{"compound": "AlNiAs", "space_group": "F-43m", "method": "HSE", "density of states within about 0.2 eV of the Fermi level [states/eV per atom]": 0.165, "mean Fermi velocity [10⁵ m/s]": 6.262, "shear modulus (Hill average) [GPa]": 46.98, "Young's modulus (Hill average) [GPa]": 126.0, "elastic constant C11 [GPa]": 172.9, "elastic constant C12 [GPa]": 111.4}
{"compound": "Rb2CsSbF6", "space_group": "R3", "method": "PBEsol+D3", "lowest optical phonon at the zone centre (negative if imaginary) [cm⁻¹]": 66.99}
{"compound": "gamma-Ge3N4", "space_group": "Fd-3m", "system": "+3% uniaxial strain along [111], other dimensions held", "method": "GGA-PBEsol", "energy relative to the unstrained cell [meV/atom]": 14.15, "uniaxial stress, positive in tension [GPa]": 14.77}
{"compound": "In3AsN2", "space_group": "Cmc21", "method": "HSE", "calculated band gap [eV]": 0.59}
{"compound": "ZnHgPb2S4", "space_group": "P3m1", "method": "HSE", "calculated smallest direct gap [eV]": 1.620}
{"compound": "ordered Mg0.5Zn0.5Se", "space_group": "P-4m2", "system": "under +2.25% shear between [100] and [001]", "method": "GW (G₀W₀@HSE06)", "calculated smallest direct gap [eV]": 3.521}
{"compound": "VLi5O5", "space_group": "C2/m", "system": "in the unit cell of Li5NbO5", "method": "CAM-B3LYP", "calculated smallest direct gap [eV]": 6.085}
{"compound": "AgPt4MgSb", "space_group": "P4/mmm", "method": "PET-OMat-S (machine-learned potential)", "shear modulus (Hill average) [GPa]": 52.13, "Young's modulus (Hill average) [GPa]": 139.6, "elastic constant C11 [GPa]": 193.5, "elastic constant C12 [GPa]": 121.6, "elastic constant C13 [GPa]": 120.5, "elastic constant C33 [GPa]": 188.0}
{"compound": "B19 TiPd", "space_group": "Pmma", "method": "HSE12", "calculated band gap [eV]": 0.00}
{"compound": "Cs3SeO4H", "space_group": "P-43m", "system": "in the unit cell of Cs3SO4H", "method": "mBJ", "calculated smallest direct gap [eV]": 5.074}
{"compound": "MoTeS4", "space_group": "P2/m", "system": "+1% equibiaxial strain in (100)", "method": "PBEsol+SOC", "density of states within about 0.2 eV of the Fermi level [states/eV per atom]": 0.770, "largest spin moment on one atom [μB]": 0.002}
{"compound": "Pb2AgBr5", "space_group": "C2/c", "method": "GGA-PBEsol", "lowest optical phonon at the zone centre (negative if imaginary) [cm⁻¹]": 22.84, "mean electronic relative permittivity": 6.574, "long-wavelength refractive index (mean over directions)": 2.564}
{"compound": "HgPdTl2Cl6", "space_group": "C2/m", "system": "under +3% shear between [001] and [010]", "method": "GGA-PBEsol", "energy relative to the unstrained cell [meV/atom]": 0.583, "shear stress [GPa]": 0.224}
{"compound": "Pb4GeTe5", "space_group": "Immm", "method": "r2SCAN+rVV10", "calculated band gap [eV]": 0.70}
{"compound": "Cd4Hg2SeTe5", "space_group": "P3m1", "method": "r2SCAN+rVV10+SOC", "remark": "doubtful: it includes the strain energy of another functional's geometry", "formation energy [eV per atom]": -0.41}
{"compound": "SnMgSSe", "space_group": "C2/m", "method": "PET-OMAD-S+D3(BJ) (machine-learned potential)", "highest zone-centre vibration of the computed cell [cm⁻¹]": 266.0}